Calculated properties

* amorphous oxide of Ga and Zn in the atomic ratio 2:1, Zn atom (bonded to 4 O; 3.03 Å from the defect) at an O vacancy holding one H (charge +1; as H on metal; the missing O was bonded to 2 Ga and 1 Zn; nearest metals Ga at 1.9 Å, Zn at 2.0 Å, Ga at 2.5 Å, Ga at 2.5 Å and Zn at 3.5 Å): r2SCAN (remark: not checked against measurements; a learned potential made the glass; includes a lasting rearrangement of the glass; without the cell's charged background, about 0.2 eV higher per unit of positive charge; with the core hole its sign may differ) initial-state Zn 1s core-level shift (CLS) from the mean Zn binding energy in the defect-free film 0.11 eV, initial-state Zn 1s core-level shift (CLS) from the same atom's binding energy in the pristine structure 0.15 eV
* amorphous In-Ga-Zn oxide (In:Ga:Zn = 10:1:1), Zn atom (bonded to 5 O; 3.76 Å from the defect) at an O vacancy holding one H (charge -1; as H on metal; the missing O was bonded to 3 In and 1 Ga; nearest metals In at 1.8 Å, Ga at 1.9 Å, In at 2.4 Å, In at 2.8 Å and In at 3.4 Å): r2SCAN (remark: not checked against measurements; a learned potential made the glass; it may ionize in a larger cell; metals trap two of the electrons, and in HSE06 such forms are almost never as stable as charge +1; without the cell's charged background, about 0.2 eV higher per unit of positive charge; with the core hole its sign may differ) initial-state Zn 1s core-level shift (CLS) from the mean Zn binding energy in the defect-free film 0.01 eV, initial-state Zn 1s core-level shift (CLS) from the same atom's binding energy in the pristine structure -0.12 eV
* amorphous oxide of In and Zn in the atomic ratio 1:1, Zn atom (bonded to 4 O; 2.35 Å from the defect) at interstitial H (charge +1; as a hydroxyl; nearest metals Zn at 2.3 Å, Zn at 2.3 Å, Zn at 2.6 Å, Zn at 2.9 Å and In at 3.0 Å): r2SCAN (remark: not checked against measurements; a learned potential made the glass; without the cell's charged background, about 0.2 eV higher per unit of positive charge; with the core hole its sign may differ) initial-state Zn 1s core-level shift (CLS) from the mean Zn binding energy in the defect-free film 0.17 eV, initial-state Zn 1s core-level shift (CLS) from the same atom's binding energy in the pristine structure 0.07 eV
* amorphous Ga-Zn oxide (Ga:Zn = 1:5), Zn atom (bonded to 4 O; 3.01 Å from the defect) at an O vacancy holding one H (charge +1; as H on metal; the missing O was bonded to 2 Ga and 1 Zn; nearest metals Ga at 1.9 Å, Ga at 2.0 Å, Zn at 2.6 Å, Zn at 3.0 Å and Zn at 3.4 Å): r2SCAN (remark: not checked against measurements; a learned potential made the glass; without the cell's charged background, about 0.2 eV higher per unit of positive charge; with the core hole its sign may differ) initial-state Zn 1s core-level shift (CLS) from the mean Zn binding energy in the defect-free film 0.15 eV, initial-state Zn 1s core-level shift (CLS) from the same atom's binding energy in the pristine structure 0.26 eV